According to PET-OMat-S (machine-learned potential), neutral antisite Pd on the Co sublattice in tetragonal CoPd6Zn (space group P4/mmm) (32-atom supercell, elemental reference states) has a formation energy E_f of -0.26 eV.
At the r²SCAN level, a (10-10) film of TiPdIn (approx. thickness 8 Å, Zn instead of the outermost In) shows an electron work function of 4.77 eV.
At the r2SCAN+SOC level, the (110) tetragonal Ti4AgZn surface (space group P4/mmm) (6.2 Å thick layer) (remark: doubtful: it includes the strain energy of another functional's geometry) shows a surface energy per unit area of 2.09 J m⁻².
According to r²SCAN, the (10-10) surface of RbTlI2 (space group R-3m) (5.8 Å film) (remark: doubtful: a label or description may not fit the structure that was computed) has a geometric slab thickness excluding atomic radii of 8.880 angstrom.